Q: What does HSE06 give for Cu2GaAlS4 (space group I-42m, tetragonal)?
A: The computed direct band gap is 2.168 eV.